Computed values

crystal; space group; theory; reflectance (450 nm) [%]; reflectance (550 nm) [%]; reflectance (633 nm) [%]; reflectance (650 nm) [%]
Ti2SnC MAX phase; -; r²SCAN; 48; 48; 46; 47
MgAu3Ga; Pmmn; r²SCAN; 62; 71; 69; 68
Pd2Ag3Au; Cmmm; r²SCAN; 51; 55; 59; 59
LaY2Ag2; Cmcm; r²SCAN; 50; 51; 56; 56
Y2ScZn2; Immm; r²SCAN; 44; 47; 52; 52
YHfRu2; P4/mmm; r²SCAN; 40; 47; 53; 54
InP3; R-3m; r²SCAN; 43; 46; 49; 49
Pd5GaSb; P4/mmm; r²SCAN; 60; 67; 70; 70
SrAu2Si2; P4/nmm; r²SCAN; 48; 50; 55; 57
VWIr6; P-6m2; r²SCAN; 65; 61; 60; 60
NiPtP; Pmn21; r²SCAN; 49; 48; 51; 51
Ca3Y5Se8; R-3m; r²SCAN; 7; 12; 46; 52